Simulation summary

formula	symmetry	theory	electron band mass [m0]
Ba2HfO4	No. 55	HSE12	0.55
CuAl3As2Se2	No. 115	PBEsol	0.12
RbAgSc2S4	No. 187	r2SCAN	0.91
SrAg2PbCl6	No. 148	SCAN+rVV10	0.75